Calculations on the neutral tungsten vacancy (VW) (4-fold site) in W4C3 (space group I4/mmm, tetragonal) (supercell size: 35 atoms) with BLYP yield a density of states within about 0.4 eV of the Fermi level of 0.410 states/eV per atom.
With PBEsol, we obtain for Sn2HgSe3 (space group C2/c, monoclinic) a lattice constant a of 6.091 Å, a lattice constant b of 13.99 Å, a lattice constant c of 16.74 Å and a β of the conventional cell of 97.31 °.
Calculations on a substitutional molybdenum impurity at the niobium site (MoNb) in TiTa6Nb2 (space group P-3m1, trigonal) (1 in every 8 substituted) with PBEsol yield a density of states within about 0.4 eV of the Fermi level of 1.343 states/eV per atom.
Calculations on LiBa2CuP2 (space group P-6m2, hexagonal) with WC yield an electron effective mass of 0.47 electron masses.